DFT results

Calculations on Mg2AgAu2 (No. 127) with r2SCAN meta-GGA yield a field gradient Vzz (Au) of 10.7 ×10²¹ V/m², a field gradient's asymmetry (Au) of 0.84, a quadrupole coupling size (Au) of 141 MHz and a highest NQR line (Au) of 78.4 MHz.
Calculations on Fe3IrPt4 (No. 51) with r2SCAN meta-GGA yield a field gradient Vzz (Ir) of -4.98 ×10²¹ V/m², a field gradient's asymmetry (Ir) of 0.98, a quadrupole coupling size (Ir) of 98.2 MHz and a highest NQR line (Ir) of 56.4 MHz.
Calculations on CoIrAs6 (C2/m) with r2SCAN meta-GGA yield a field gradient Vzz (Ir) of -3.65 ×10²¹ V/m² and a field gradient's asymmetry (Ir) of 0.63.
With r2SCAN meta-GGA, we obtain for Ag2HgSnF8 (P2/m) a field gradient Vzz (Hg) of -42.3 ×10²¹ V/m², a field gradient's asymmetry (Hg) of 0.58, a quadrupole coupling size (Hg) of 395 MHz and a highest NQR line (Hg) of 209 MHz.
With r2SCAN meta-GGA, we obtain for Ba2Pd4AuSb3 (No. 115) a field gradient Vzz (Au) of 15.8 ×10²¹ V/m² and a field gradient's asymmetry (Au) of 0.00.
Calculations on Hf2MoAu (No. 123) with r2SCAN meta-GGA yield a field gradient Vzz (Hf) of 8.08 ×10²¹ V/m², a quadrupole coupling size (Hf) of 658 MHz and a highest NQR line (Hf) of 141 MHz.
Calculations on Rh2IrZn8 (No. 71) with r2SCAN meta-GGA yield a field gradient Vzz (Ir) of 11.6 ×10²¹ V/m², a field gradient's asymmetry (Ir) of 0.21, a quadrupole coupling size (Ir) of 228 MHz and a highest NQR line (Ir) of 115 MHz.
Calculations on ZrAuGaSn (No. 47) with r2SCAN meta-GGA yield a field gradient Vzz (Au) of 15.6 ×10²¹ V/m² and a field gradient's asymmetry (Au) of 0.11.
Calculations on Y4ZnSi3 (No. 25) with r2SCAN meta-GGA yield a field gradient Vzz (Zn) of -1.79 ×10²¹ V/m², a field gradient's asymmetry (Zn) of 0.17, a quadrupole coupling size (Zn) of 5.28 MHz and a highest NQR line (Zn) of 1.57 MHz.
With r2SCAN meta-GGA, we obtain for Bi2PdAuO6 (P21/c) a field gradient Vzz (Au) of -12.2 ×10²¹ V/m² and a field gradient's asymmetry (Au) of 0.86.
Calculations on Au2InSb (No. 187) with r2SCAN meta-GGA yield a field gradient Vzz (Au) of -12.6 ×10²¹ V/m², a field gradient's asymmetry (Au) of 0.00, a quadrupole coupling size (Au) of 167 MHz and a highest NQR line (Au) of 83.6 MHz.
Calculations on Cu2AgAu2Zn2 (No. 12) with r2SCAN meta-GGA yield a field gradient Vzz (Au) of -0.93 ×10²¹ V/m², a field gradient's asymmetry (Au) of 0.73, a quadrupole coupling size (Au) of 12.4 MHz and a highest NQR line (Au) of 6.71 MHz.
With r2SCAN meta-GGA, we obtain for LaNi3PtB (No. 191) a field gradient Vzz (Pt) of -17.7 ×10²¹ V/m² and a field gradient's asymmetry (Pt) of 0.00.
Calculations on AuSn5P4 (I4/mmm) with r2SCAN meta-GGA yield a field gradient Vzz (Au) of 0.76 ×10²¹ V/m², a field gradient's asymmetry (Au) of 0.00, a quadrupole coupling size (Au) of 10.0 MHz and a highest NQR line (Au) of 5.01 MHz.
Calculations on VPd6Hg (P4/mmm) with r2SCAN meta-GGA yield a field gradient Vzz (Hg) of 5.38 ×10²¹ V/m² and a field gradient's asymmetry (Hg) of 0.00.
With r2SCAN meta-GGA, we obtain for La4Pt2Au (I41/amd) a field gradient Vzz (Au) of -16.3 ×10²¹ V/m², a field gradient's asymmetry (Au) of 0.00, a quadrupole coupling size (Au) of 216 MHz and a highest NQR line (Au) of 108 MHz.
Calculations on Sc2FeAu (No. 123) with r2SCAN meta-GGA yield a field gradient Vzz (Fe) of 0.43 ×10²¹ V/m².
With r2SCAN meta-GGA, we obtain for Pd3Pt2Au2 (P-1) a field gradient Vzz (Pt) of -3.36 ×10²¹ V/m², a field gradient's asymmetry (Pt) of 0.26, a field gradient Vzz (Au) of -1.81 ×10²¹ V/m², a field gradient's asymmetry (Au) of 0.25, a quadrupole coupling size (Au) of 24.0 MHz and a highest NQR line (Au) of 12.1 MHz.
With r2SCAN+rVV10, we obtain for Ba4AuSb2 (No. 166) a field gradient Vzz (Au) of -2.21 ×10²¹ V/m², a field gradient's asymmetry (Au) of 0.00, a quadrupole coupling size (Au) of 29.3 MHz and a highest NQR line (Au) of 14.6 MHz.
Calculations on Na6HgF12 (No. 148) with r2SCAN meta-GGA yield a field gradient Vzz (Hg) of 8.86 ×10²¹ V/m² and a field gradient's asymmetry (Hg) of 0.00.
With r2SCAN meta-GGA, we obtain for ThPtSi (No. 109) a field gradient Vzz (Pt) of 43.5 ×10²¹ V/m² and a field gradient's asymmetry (Pt) of 0.08.
Calculations on CaAgAu2 (No. 123) with r2SCAN meta-GGA yield a field gradient Vzz (Au) of -6.92 ×10²¹ V/m², a field gradient's asymmetry (Au) of 0.00 and a quadrupole coupling size (Au) of 91.5 MHz.
With r2SCAN meta-GGA, we obtain for Y6PtIn2 (No. 189) a field gradient Vzz (Pt) of 40.4 ×10²¹ V/m² and a field gradient's asymmetry (Pt) of 0.00.
Calculations on CuAuBi (No. 164) with r2SCAN+rVV10 yield a field gradient Vzz (Au) of -8.83 ×10²¹ V/m² and a field gradient's asymmetry (Au) of 0.00.